DFT results

single Ir atom adsorbed on the Cu(100) surface at a biaxial tensile strain of 3% | PBEsol (remark: not checked against measurements) | ΔE<sub>hop</sub>, easy direction 1.266 eV | activation energy for adatom exchange with a surface atom 0.365 eV
single adatom of Co on the Ru(0001) substrate capped with one pseudomorphic Pd layer | PBEsol (remark: not checked against measurements; the added element's arrangement is assumed) | ΔE<sub>hop</sub>, easy direction 0.093 eV
single molybdenum adatom on molybdenum (110) with chromium on a quarter of the top-layer lattice sites | PBEsol (remark: not checked against measurements; the added element's arrangement is assumed) | ΔE<sub>hop</sub>, easy direction 1.151 eV | activation energy for adatom exchange with a surface atom 1.605 eV
single Cu adatom on W(110) with Bi in a quarter of its top layer | PBEsol (remark: not checked against measurements; the adatom is metastable, as it's lower once it enters or rearranges the surface; the added element's arrangement is assumed) | ΔE<sub>hop</sub>, easy direction 0.851 eV